Computed values

formula, space group, case, theory, remark, result
α-cristobalite SiO₂(101) surface with 4.9 single silanol groups per nm², -, "surface O atom (bonded to H and Si, and to Al of the adsorbate; donating an H bond to O; 0.1 Å below the adsorbate-free surface's top heavy atom) beside intact adsorbed Al(iBu)3, surface coverage 0.61 nm⁻²", r²SCAN on r²SCAN+rVV10 geometries, -, "Bader charge on O in the ground state -1.55 e; QTAIM charge of O in the presence of the core hole, including the hole's charge -1.09 e"
α-Al2O3, R-3c, "Mo on Al's site, charge +3", DFT-r2SCAN, -, mean Bader charge on 3 O atoms at 1.8 Å from the defect centre -1.27 e; mean Bader charge on 3 O atoms at 2.0 Å from the defect centre -1.46 e; QTAIM charge of a single Al atom 2.8 Å away from the defect centre 2.50 e; mean Bader charge on 3 Al atoms at 2.9 Å from the defect centre 2.51 e; mean Bader charge on 3 O atoms at 3.2 Å from the defect centre -1.67 e; mean Bader charge on 2 Al atoms at 3.3 Å from the defect centre 2.51 e
monoclinic HfO₂ (-111) surface after fluorination (18.3 × 10¹⁴ F atoms/cm²), -, "O atom (bonded to H and C, and to Hf of the surface; donating an H bond to F) of intact adsorbed MeOH, surface coverage 0.76 nm⁻²", r²SCAN on r²SCAN+rVV10 geometries, "the surface is metastable, as it has a lower form; a bond of the surface opens", "Bader charge on O in the ground state -1.25 e; QTAIM charge of O in the presence of the core hole, including the hole's charge -0.76 e; extra electrons in the adsorbate's Bader volumes with the core hole relative to the ground state (overestimate of charge transfer) 0.18"